Compound & Space group & System & Method & Remark & Result \\
\hline
Ti4C2PSe & P-6m2 & neutral C vacancy, 32-atom cell & DFT (PBEsol) & - & density of states within about 0.4 eV of the Fermi level 0.449 states/eV per atom \\
A15 PdV$_3$ & - & substitutional Mo on the vanadium site, substitution level 1/24 & r2SCAN+SOC & doubtful: it includes the strain energy of another functional's geometry & substitution energy 0.36 eV \\
Li2BrI & I-42d & (110) surface, 10.7 Å film & r2SCAN+D4 & - & electron affinity 1.73 eV \\
Ga$_2$In$_2$La$_3$ & C2/m & (010) face, 4.1 Å thick film & HSE06 hybrid DFT & doubtful: it includes the strain energy of another functional's geometry & surface energy 0.96 J/m2 \\
half-Heusler GePtTi & F$\bar{4}$3m & substitutional Ta on the Ge site, substitution level 1/8 & DFT (PBEsol) & doubtful: the moment doesn't fit the electron count, so bands are partly filled on this k-mesh & calculated widest gap near the Fermi level 0.355 eV; calculated gap between filled and empty levels 0.000 eV \\
CuS$_3$SrY & Cmcm & neutral missing Cu atom, 36-atom host supercell, chemical potentials taken from the elemental phases & SOGGA & doubtful: it includes the strain energy of another functional's geometry & defect formation energy 1.35 eV \\
AgCl$_7$Rb$_2$ & C2/m & (010) face, 10.3 Å thick film & DFT (PBEsol) & - & surface energy 0.12 J/m2 \\
Cu$_3$La$_2$MgZn$_4$ & P$\bar{4}$m2 & - & DFT-LDA & - & density of states within about 0.4 eV of the Fermi level 0.717 states/eV per atom \\
Cd$_2$HgSe$_3$ & P2$_1$ & neutral missing Se atom (site 2 of 3), 24-atom simulation cell & r2SCAN meta-GGA & - & mean outward shift of the defect site's first shell of neighbours -0.181 Å; largest shift of a host atom 1.738 Å \\
CaHgO2 & C2/m & - & revPBE0 & - & volume 17.9 Å³/atom \\
AlCoIn$_2$Ir$_2$Ti$_3$ & Amm2 & - & MACE-MPA-0 (machine-learned potential) & - & energy of formation -0.55 eV/atom \\
HfRhCuZn & F-43m & Nb substituting for Hf, 1 in 8 & DFT (PBEsol) & - & substitution energy 0.94 eV \\